First-principles data

scalar-relativistic r2SCAN gives a pair of neutral O and Ga atoms in vacuum (most stable electronic state found, E = 0 for the dissociated atoms) (remark: not checked against measurements) an interaction energy at a separation of 0.125 Å of 11729.4 eV, an interaction energy at a separation of 0.15 Å of 8436.6 eV, an interaction energy at a separation of 0.2 Å of 4790.8 eV, an interaction energy at a separation of 0.25 Å of 3012.2 eV, an interaction energy at a separation of 0.3 Å of 2039.0 eV and an interaction energy at a separation of 0.35 Å of 1389.6 eV.
ωB97M-V//r2SCAN+rVV10 gives the reaction N-H* + BCl3 → N-BCl2* + HCl on amorphous Si3N4 with 4.3 NH2 and 4.3 NH per nm² (1.16 nm² cell) (remark: not checked against measurements; its edge-sharing tetrahedra may be unusually reactive; one patch of a glass that a learned potential made; the slab has a lower form) a ΔE_rxn (separated reactants → separated products) of -0.68 eV.
HSE06+rVV10 on r2SCAN+rVV10 geometries predicts that isolated Pt atom on a suspended pristine 1H-MoTe2 monolayer (adsorption configuration, supercell of 63 atoms excluding the adatom) has a HOMO level, with the atom-side vacuum level as zero of -5.28 eV and a LUMO level, with the atom-side vacuum level as zero of -3.75 eV.
B3LYP-D4/C-PCM gives the third intermediate in the aqueous oxidation of the In-P bond of In(OH)2(H2O)-PH2 (a cluster model of InP) by HO2⁻ (3 further explicit waters, etchant at 1 mol/L, multistep oxidation; at this point: with the bond whole and a new group other than water on the metal after the oxidant has split) a r(In–P_leaving) of 2.817 angstrom.